According to r²SCAN, Sr2NiWO6 in I4/m (+2% uniaxial strain along [001]) (remark: doubtful) has an electron band mass of 0.87 m_e. At the GAM level, TiTa2NiSi4 in Pm (remark: doubtful: it includes the strain energy of another functional's geometry) shows an E_form of -0.70 eV/atom. At the v2-sregTM level, UAu2Sn in R-3m (+2.25% uniaxial strain along [1-100]) shows a net magnetic moment μ of 0.00 μB per atom. According to HSE, Co2NiCuAl4 in Pmm2 has a calculated E_gap of 0.00 eV.